Simulation summary

| Compound | Space group | Method | E_form [eV/atom] |
|---|---|---|---|
| CuMg3SbF5 | P21 | r2SCAN+rVV10 | -2.86 |